DFT results

1. Nb at the Σ7 (321)[-111] symmetric tilt grain boundary in bcc Mo, substituting for Mo 2.0 Å from the boundary plane, one solute atom per 0.93 nm²: r2SCAN (remark: this method missed its lab check) segregation energy from a substitutional site in bulk Mo (negative if bound) 0.11 eV